Calculated properties

oxygen-vacancy–nitrogen complex near the interface of an amorphous Al2O3 film on amorphous InGaZnO4, 2.5 Å into the amorphous InGaZnO4 from interface 2 | HSE (remark: one site in one model; a nearby site is lower; a lower state of another sort isn't counted; a lower structure may be missing; the defect moves or rebonds away from this site; an unsure charge correction; not checked against measurements) | passivation reaction energy referenced to N2 molecules, with the Fermi level at mid-gap of amorphous InGaZnO4 (negative = exothermic) -1.00 eV | energy of reaction for passivation from NH3 with 3/2 H2 given off, Fermi energy at midgap of amorphous InGaZnO4 (negative = exothermic) 0.11 eV
an O vacancy with added N near the interface of amorphous SiO2 on amorphous InGaZnO4, 2.2 Å into the amorphous InGaZnO4 from interface 2 | HSE (remark: one site in one model; the defect moves or rebonds away from this site; an unsure charge correction; a lower structure may be missing; the passivant doesn't stay bonded at the defect; includes a wider rearrangement of the stack; not checked against measurements) | passivation reaction energy referenced to N2 molecules, with the Fermi level at mid-gap of amorphous InGaZnO4 (negative = exothermic) 0.77 eV | energy of reaction for passivation from NH3 with 3/2 H2 given off, Fermi energy at midgap of amorphous InGaZnO4 (negative = exothermic) 1.88 eV
an O vacancy with added N near the interface of amorphous Al2O3 on β-Ga2O3(-201), 1.1 Å into the β-Ga2O3 from interface 1 | r²SCAN (remark: one site in one model; not checked against measurements) | passivation reaction energy (negative if exothermic) exchanging atoms with N2 molecules (Fermi level at mid-gap of β-Ga2O3) 0.04 eV | passivation reaction energy (negative if exothermic) from NH3, releasing 3/2 H2 (Fermi level at mid-gap of β-Ga2O3) 1.03 eV
O vacancy with one extra N atom near the interface between (001)-oriented bixbyite In2O3 and an amorphous Al2O3 overlayer, 2.4 Å into the bixbyite In2O3 from interface 1 | HSE (remark: one site in one model; the defect moves or rebonds away from this site; includes a wider rearrangement of the stack; an unsure charge correction; not checked against measurements) | ΔE_pass (vs. molecular N2, EF at bixbyite In2O3 midgap, negative if exothermic) 1.85 eV | passivation reaction energy (negative if exothermic) from NH3, releasing 3/2 H2 (Fermi level at mid-gap of bixbyite In2O3) 2.96 eV
oxygen-vacancy–nitrogen complex near the interface of an amorphous HfO2 film on amorphous InGa3Zn2O8, 1.4 Å into the amorphous InGa3Zn2O8 from interface 1 | HISS (remark: one site in one model; includes a wider rearrangement of the stack; a lower state of another sort isn't counted; a lower structure may be missing; the passivant doesn't stay bonded at the defect; its depth differs with its charge; not checked against measurements) | passivation reaction energy referenced to N2 molecules, with the Fermi level at mid-gap of amorphous InGa3Zn2O8 (negative = exothermic) -1.09 eV | energy of reaction for passivation from NH3 with 3/2 H2 given off, Fermi energy at midgap of amorphous InGa3Zn2O8 (negative = exothermic) 0.13 eV